We ran TM on Fe substituting for Li in ferroelectric LiTaO3 (R3c) (1 in 8) (remark: doubtful: it includes the strain energy of another functional's geometry) and found that its ΔE_sub is 4.1 eV.

We ran AM05 on Ti at the Y position (Ti_Y) in Y2Pt9Sb (P4/mmm) (sublattice concentration 1/4) (remark: doubtful: it includes the strain energy of another functional's geometry) and found that its ΔE_sub is 0.5 eV.

When La substituting for Y (site 3 of 3) in MgY2Zn3 (P-3m1) (1 in 12) is calculated with GGA-PBEsol, the ΔE_sub is 0.3 eV.

When Zr substituting for Hf in HfPdSi (Pnma) (1 in 16) is calculated with GGA-PBEsol, the ΔE_sub is -0.2 eV.

We ran GGA-PBEsol on N at the S position (N_S) (4-fold site) in Pd3S8 (R-3) (sublattice concentration 1/24) and found that its ΔE_sub is 1.4 eV.

When Cd at the As position (Cd_As) (site 1 of 3) in ScAs3S6 (P2_1/m) (sublattice concentration 1/12) is calculated with HSE06+D3(BJ) (remark: doubtful: it includes the strain energy of another functional's geometry), the ΔE_sub is -0.4 eV.

When Cl at the O position (Cl_O) (next to 1 Nb) in ZrNbO4F (P222_1) (sublattice concentration 1/16) is calculated with r²SCAN+D3(BJ)-ATM, the ΔE_sub is 2.6 eV.

We ran SevenNet-0+D3(BJ) (machine-learned potential) on Hf at the Ta position (Hf_Ta) in CsB2TaO6 (Pmn2_1) (sublattice concentration 1/4) and found that its ΔE_sub is -0.2 eV.

We ran r²SCAN on Mo at the Cr position (Mo_Cr) in PdCrO4 (I4_1md) (sublattice concentration 1/4) (remark: doubtful) and found that its ΔE_sub is -0.7 eV.

We ran LDA on Se at the O position (Se_O) in CuRh2O4 (I4_1/amd) (sublattice concentration 1/16) (remark: doubtful: it includes the strain energy of another functional's geometry) and found that its ΔE_sub is 2.7 eV.

When Rb at the Ba position (Rb_Ba) in BaSe2S (P-42_1m) (sublattice concentration 1/8) is calculated with GGA-PBEsol, the ΔE_sub is 2.9 eV.

We ran HSE on Sn at the Al position (Sn_Al) in AuAl (P-31m) (sublattice concentration 1/18) (remark: doubtful: it includes the strain energy of another functional's geometry) and found that its ΔE_sub is 1.1 eV.

When Cu at the Pd position (Cu_Pd) (next to 6 Ca and 3 Sn) in CaPdSn (P31m) (sublattice concentration 1/9) is calculated with HSE, the ΔE_sub is 1.4 eV.

We ran optB86b-vdW on In at the Si position (In_Si) in Hf2ZrSiC4 (P3m1) (sublattice concentration 1/4) (remark: doubtful: it includes the strain energy of another functional's geometry) and found that its ΔE_sub is 1.6 eV.

When La at the Y position (La_Y) in YZnIn2 (P4/mmm) (sublattice concentration 1/8) is calculated with LDA (remark: doubtful: it includes the strain energy of another functional's geometry), the ΔE_sub is 0.4 eV.

When As at the Si position (As_Si) in hexagonal tungsten disilicide (P6_222) (sublattice concentration 1/18) is calculated with MACE-MPA-0 (machine-learned potential), the ΔE_sub is 1.5 eV.